amorphous oxide of Ga and Zn in the atomic ratio 5:1, Zn atom (bonded to 4 O; 3.19 Å from the defect) at interstitial H (charge -1; as a hydroxyl; nearest metals Ga at 2.5 Å, Ga at 2.8 Å, Ga at 2.8 Å, Ga at 2.8 Å and Zn at 3.2 Å)
functional: DFT (r2SCAN)
remark: such values missed their lab check; a learned potential made the glass; metals trap two of the electrons
⁶⁷Zn NMR quadrupolar coupling parameter C_Q: 14.2 MHz
ηQ: 0.22

bare Ni(111), C atom (in C2H5S; bonded to 3 H and C) of reacted EtSH (split into C2H5S (on Ni) and H (on Ni)), coverage 1.20 per nm²
functional: r2SCAN ΔSCF on r2SCAN+rVV10 geometries
remark: not checked against measurements; other products may be lower; the hole is probably overscreened in this small cell
core-level C 1s binding-energy shift (relative to C bonded to 3 H and C in gaseous EtSH, after adding the adsorbate-free surface's work function): -1.09 eV
final-state (screening) part of the C 1s shift (relative to C bonded to 3 H and C in gaseous EtSH, after adding the adsorbate-free surface's work function): -2.07 eV

the aqueous cleavage of the Si-O bond of SiF3-OSi(OH)3 (a cluster model of SiO2) by water (helped by acetic acid), 3 further explicit waters, etchant at 1 mol/L, associative path
functional: ωB97M-V/SMD//B3LYP-D4
remark: this method missed its lab check; a lower path may exist
gas-phase electronic energy component of the Gibbs free energy of activation at 25 °C: 9.4 kJ/mol
implicit-solvent correction to the activation free energy at 25 °C: -46.9 kJ/mol
zero-point component ΔE_ZPE of the Gibbs activation energy at 25 °C: 10.5 kJ/mol
thermal enthalpy contribution to ΔG‡ at 25 °C: -4.7 kJ/mol
entropic component of the activation free energy (−TΔS, 25 °C): 65.6 kJ/mol

SiO2 on Si0.5Ge0.5(001) strained to the silicon lattice, Si dangling bond (backed by two Si and one Ge, a centre of the Pb family) near the interface, 0.9 Å into the Si0.5Ge0.5 from interface 1, total charge 0, reaction: Si-F + H2O → Si-OH + HF
functional: RPBE
remark: one path at one site in one model; the reactants have a lower arrangement; not checked against measurements
forward energy barrier: 0.76 eV
total-energy change from initial to final state: -0.07 eV

zircon-type HfSiO4, substitutional N impurity at the O site neighboring a substitutional P impurity at the Si site, charge +1, spin 1/2, about Cs symmetry, nucleus: Si with 4 O at 1.62 to 1.63 Å, 4.05 Å from the atom with the most spin
functional: PBEsol on HSE06 geometries
remark: the isotropic part lacks core polarization
isotropic part of the ²⁹Si hyperfine tensor: 1.05 MHz
A_dip(²⁹Si) (A∥ = A_iso + 2A_dip): -0.17 MHz

alpha-quartz SiO2, substitutional Ge impurity at the Si site neighboring a Na interstitial, total magnetic moment 0 μB for q = +1 and 1 μB for q = 0, metastable configuration at q = +1
functional: hybrid DFT (HSE06)
remark: one charge is never the lowest (negative U); such values missed their lab check
energy released on relaxing charge state +1 from the equilibrium geometry of charge state 0 to its own: 2.88 eV

4H-SiC, substitutional P impurity at the C site neighboring a substitutional P impurity at the Si site, hk pair with h on the C sublattice and k on the Si sublattice, net magnetic moment 1 μB when the charge is +1 and 0 μB when it is 0
functional: hybrid DFT (HSE06)
remark: one charge is never the lowest (negative U); such barriers missed their lab check, and real ones can be far lower
Marcus barrier for conduction-band electron capture by the +1 charge state: 0.00 eV
non-radiative hole-capture barrier by Marcus theory, starting from charge state 0: 1.07 eV

amorphous Ga2O3, O atom (bonded to 3 Ga at 1.86 to 1.95 Å), melt-quench model no. 5, without defects
functional: r2SCAN with semicore states
remark: such values missed their lab check; a learned potential made the glass
electric quadrupole coupling constant C_Q of the O-17 nucleus: 5.39 MHz

amorphous Si3N4 surface with 4.3 NH2 and 4.3 NH groups per nm², F atom (in a molecule with no bond to the surface; bonded to C; one of 6 alike) of intact adsorbed hexafluoroacetylacetone (enol), coverage 0.86 × 10¹⁴ cm⁻²
functional: r2SCAN on r2SCAN+rVV10 geometries
remark: one small patch, and a learned potential made the glass; the surface is metastable, as it has a lower form; at best metastable, as a reacted form is lower
Bader effective charge of fluorine in the ground state: -0.66 e
CLS_max − CLS_min for F 1s over like atoms (initial state): 0.14 eV

Ta4N5 (I4/m), substitutional Mo impurity at the Ta site
functional: optB86b-vdW on r2SCAN geometries
remark: not checked against measurements
Mo impurity formation energy, referenced to bulk Mo and bulk Ta: 1.73 eV

H-Si(100) surface (2×1, 1 H on each dimer atom), etch step H2O2(g) → H2O (near the surface, with no covalent bond to it) + O (on the site's neighbour Si and a further Si), with the surface's Si-Si parted (the first reaction of H2O2 near the Si-Si back bond of (*Si)2(*SiH)SiH; biaxially strained by +2%), 1.23 nm² supercell
functional: r2SCAN+rVV10
remark: its k-points omit Γ, so the gap may be too wide
highest occupied level of the slab relative to the vacuum level before reaction: -5.44 eV
energy of the lowest unoccupied state of the initial slab, referenced to vacuum: -3.79 eV

a regular C-C bond near the interface of SiO2 on the polar faces of 4H-SiC (model 4), 1.1 Å into the 4H-SiC from interface 1, the Si face, (0001), of 4H-SiC against SiO2, total charge 0, reaction: C-C + H2O → C-OH + H-C
functional: RPBE
remark: one path at one site in one model; not checked against measurements
energy of the transition state with respect to the neutral site plus free H2O: 4.04 eV
energy of the reaction-path end point relative to the neutral site and H2O at infinite separation: 2.17 eV

N2 adsorbed on Rh(111) precovered with 2.5 Me-amd per nm², 1.57 nm² cell, Me-amd: N,N'-dimethylacetamidinate
functional: RPBE//rev-vdW-DF2
remark: the same calculation in rev-vdW-DF2 missed its lab check on clean surfaces
E_ads (negative if bound): -0.08 eV

bare Ta(110), F atom (bonded to 3 Ta of the surface; one of 2 alike) of reacted NF3 (split into N (on Ta) and 3 × F (on Ta)), coverage 0.81 per nm²
functional: PBEsol ΔSCF on r2SCAN+rVV10 geometries
remark: its lab check passed, but had no case like this; other products may be lower
F 1s core-level binding energy relative to EF (calibrated against one experimental peak): 685.76 eV

Pt(001)/P4mm-PbTiO3(001)/Pt(001) junction in short circuit, 17 cation layers with PbO termination, fcc Pt coherently strained to the film in-plane, ideal abrupt interfaces, single domain, full Ba substitution of the outermost cation plane at the top interface, polarization directed toward the bottom interface
functional: r2SCAN+rVV10
remark: not checked against measurements
OOP polarization at E = 0 for the atomic configuration at the center of the film: 85.2 μC cm⁻²
electric displacement field at the center of the film: 84.1 μC cm⁻²
mid-film strain along the film normal, referenced to bulk with identical in-plane lattice constants: -0.7 %
mean bulk cation–anion polar displacement along the out-of-plane direction: 0.41 Å

amorphous In-Ga-Zn-O (In:Ga:Zn = 1:2:1), metal with a share of the trapped electrons at an O vacancy (charge 0)
functional: r2SCAN ΔSCF
remark: not checked against measurements; a learned potential made the glass; some sites include a lasting rearrangement of the glass
site-averaged Ga 2p CLS (38 Ga sites, site BE minus mean Ga BE in the defect-free film): -0.32 eV
ΔEB(Ga 2p) relative to the Ga average in the defect-free film (minimum of 38 Ga sites): -0.78 eV
Ga 2p BE shift vs. the defect-free film's Ga mean (highest of 38 sites occupied by Ga): 0.11 eV
1-standard-deviation spread of the Ga 2p XPS chemical shift over the 38 sites at which that atom is gallium: 0.23 eV
mean Ga 2p core-level binding-energy shift over the 35 sites bonded to 3 O (relative to the Ga mean in the defect-free film): -0.32 eV
mean Ga 2p core-level binding-energy shift over the 3 sites bonded to 4 O (relative to the Ga mean in the defect-free film): -0.34 eV

layered hexagonal (held flat) Al0.67Sc0.33N with Mg on 4.17% of the cation sites and Hf on 4.17% of the cation sites, stress-free, one quasi-random Al28Sc16Hf2Mg2N48 cell
functional: HSE06 on r2SCAN+rVV10 geometries
remark: not checked against measurements
E_VBM − E_VBM(wurtzite), aligned at the anions: 1.13 eV
E_CBM − E_CBM(wurtzite), aligned at the anions: -0.56 eV

one Zr atom on a free-standing 1H-TaS2 sheet with an O impurity on one S site of the upper surface
functional: r2SCAN+rVV10 on rev-vdW-DF2 geometries
remark: not checked against measurements; noisy, as this method makes the sheet falsely magnetic
energy barrier for penetration through the sheet from above, measured from the landing site: 3.61 eV
energy barrier for penetration through the sheet from below, measured from the landing site: 3.09 eV

Ru(CO)2 adsorbed on Ru/Si-terminated CsCl-type RuSi(110) precovered with 8.2 SiCl per nm², 0.97 nm² surface supercell
functional: rev-vdW-DF2
remark: this method missed its lab check on clean surfaces; the surface itself rearranges; the layer rearranges into a higher form than its reference, and a lower one may exist; the layer has a lower arrangement that the search missed; the search may have missed a lower arrangement of the layer; the layer is metastable
reaction energy to form it from solid ruthenium and gaseous CH4, H2O and H2: 3.85 eV
change in adsorption energy relative to the clean surface (positive = weaker binding): 0.72 eV

outward diffusion of O at the Al-terminated γ-TiAl(110) surface, indices of the four-atom cell, the most weakly bound atom of an adsorbed layer of 4.4 O atoms/nm² (3 per cell), with the others left on the surface, from its most stable site 2.15 to 5 Å deep to that up to 2.15 Å deep
functional: r2SCAN+rVV10 on rescaled rev-vdW-DF2 geometries
remark: not checked against measurements; the slab may have a lower magnetic state; the shallow and deep sites lie at nearly one depth; not the effective barrier, as the route passes a lower minimum that would trap the atom
saddle-point energy relative to the initial site, ZPE not included: 0.97 eV

Zn2SnO4 (P4122) doped with 3.1×10^21 cm^-3 Mo on Sn sites (25% substitution), periodically repeated neutral dopants, lattice constants fixed at the undoped r2SCAN values, no SOC
functional: DFT (r2SCAN)
remark: not checked against measurements
spin magnetic moment per dopant atom: 2 μB
magnetisation projected onto the Mo atom: 1.68 μB
magnetic moment on the atoms neighboring Mo: 0.08 μB

gas-phase protolysis Rh(CH2CHCHCH2)Cp + CH3C(O)OH → Rh(CH2CHCHCH2)(CH3C(O)O) + CpH
functional: CCSD(T)//ωB97X-D3(BJ)
remark: the same calculation in ωB97M-V missed its lab check on transition metals' reaction enthalpies
ΔrH(298 K): 101.6 kJ/mol

monoclinic (P21/c) ZrO2 with Ca on 6.25% of the cation sites and W on 6.25% of the cation sites, stress-free, one quasi-random Zr28Ca2W2O64 cell
functional: HSE06 on r2SCAN+rVV10 geometries
remark: not checked against measurements
energy relative to the polar orthorhombic Pca2_1 phase: -48.5 meV per formula unit

InP (F-43m), ordered alloy with Bi on 1 of 8 P sites, neutral In8P7Bi cell of symmetry F-43m, in shear on (111) along [11-2], other stresses relaxed
functional: DFT (r2SCAN)
d(In–Bi) of the most stretched bond at shear strain γ = 0%: 2.770 Å
d(In–Bi) of the most stretched bond at shear strain γ = 1.4%: 2.772 Å
d(In–Bi) of the most stretched bond at shear strain γ = 3.5%: 2.775 Å
d(In–Bi) of the most stretched bond at shear strain γ = 7%: 2.781 Å
d(In–Bi) of the most stretched bond at shear strain γ = 10.5%: 2.787 Å
d(In–Bi) of the most stretched bond at shear strain γ = 14%: 2.792 Å

cluster of 3 antimony atoms on an octahedrally coordinated (1T) SnS2 monolayer, lowest-energy 3D or upright configuration
functional: r2SCAN+rVV10
shortest Sb-Sb distance in the cluster: 2.69 Å
distance to the nearest surface S atom: 2.47 Å
Q_Bader of the cluster: 0.69 e
cluster net spin magnetic moment from Hirshfeld analysis: 0.0 μB
adhesion energy of the cluster to the support, without cluster relaxation energy (positive = attractive): 1.30 eV

the reaction Ru(C2H5)Cp(CO)2* → Ru(C2H4)Cp(CO)2* + H* on Ru(0001) precovered with 5.0 O per nm², 1.59 nm² cell
functional: harmonic transition-state theory on rev-vdW-DF2
remark: this method missed its lab check on clean surfaces' barriers; may be too fast, as any rise to the separated fragments isn't counted
log₁₀ of the forward rate constant kf (s⁻¹) at 200 °C: 4.1
log₁₀ of the forward rate constant kf (s⁻¹) at 300 °C: 5.5
log₁₀ of the forward rate constant kf (s⁻¹) at 400 °C: 6.4

Ga vacancy near the interface of SiO2 on the polar faces of GaN, 6.0 Å into GaN from interface 1, Ga-face GaN (0001) / SiO2, 4-fold N coordination
functional: TASK
remark: one site in one model; a metastable level in HSE06; the defect moves or rebonds away from this site; not converged with the cell's size; an unsure charge correction; the same calculation in HSE06 missed its lab check
(+3/+2) charge transition level above the VBM of GaN: 0.79 eV

substitutional Si on an Al site near the amorphous Al2O3/amorphous SiO2 interface, layer: amorphous Al2O3, distance from interface 2: 0.1 Å, bonded atoms: 4 O
functional: hybrid DFT (HSE06)
remark: one site in one model; shallow levels aren't counted; includes a wider rearrangement of the stack
stable charge state at the VBM of amorphous Al2O3: 1 e
stable charge q with the Fermi energy at the amorphous Al2O3 conduction-band edge: -1 e

hydroxylated (001) surface of monoclinic HfO2 with 7.6 bridging OH groups per nm², band of the antisymmetric Hf-O stretch of OH bonded to two Hf (mixed with the symmetric Hf-O stretch of OH bonded to two Hf; bend of OH bonded to two Hf; 4 modes per cell), 1.1 nm² supercell
functional: DFT (PBEsol)
mean length of the bonds involved in the stretch: 2.148 Å

amorphous In-Ga-Zn-O (In:Ga:Zn = 2:1:3), O atom (bonded to 1 In and 3 Zn; 3.21 Å from the defect) at an O vacancy (charge 0; the missing O was bonded to 2 In and 2 Zn; nearest metals In at 1.6 Å, Zn at 1.8 Å, In at 2.3 Å, Zn at 2.5 Å and Zn at 3.4 Å)
functional: LAK on r2SCAN geometries
remark: such values missed their lab check; a learned potential made the glass; the sign means little, as η is near 1
electric quadrupole coupling constant C_Q of the O-17 nucleus: -1.78 MHz

2×1-reconstructed Ge(100) slab with both atoms of every dimer singly H-terminated, surface Ge atom (bonded to 3 Ge, and to Ga of the adsorbate; 0.1 Å above the adsorbate-free surface's top heavy atom) beside the adsorbed product of the step Ge-H* + GaMe3 → Ge-GaMe2* + CH4, coverage 0.78 × 10¹⁴ cm⁻²
functional: PBEsol ΔSCF on r2SCAN+rVV10 geometries
remark: its lab check passed, but had no case like this; a 3p hole stands in for the 3d one; the product may have lower forms
BE(Ge 3d5/2) relative to E_vac of the surface prior to adsorption (single-line experimental calibration): 33.54 eV
ΔEB(Ge 3d5/2) relative to the substrate line: -0.17 eV

Mg–Hf pair replacing two host Ga atoms at the 180° domain wall lying in the (21-30) plane of wurtzite (P6_3mc) GaN, IDB*, kink density 1 per 2.5 cells, wall displacement via kink migration, defect charge state q = 0, located at (0.333, 0.667, 0) and (-0.667, -0.333, 0) in the non-polar reference (parent) cell, wall coverage one per 87 Å²
functional: HSE06 on r2SCAN+rVV10 geometries
remark: not checked against measurements
overall activation energy for the domain wall to cross the defect, easier direction: 1.260 eV
largest overall uphill energy for the domain wall to get past the defect, harder of the two directions: 1.349 eV
domain-wall motion barrier without the defect, for the same wall area: 1.137 eV